First-principles data

PBE run on Li2AgIn2 (R3m, #160) (remark: doubtful: the cell and its end members may not have kept one structure) finished: E_mix (ref. Li3In2 and Ag3In2, both R-3m) = -50.41 meV atom⁻¹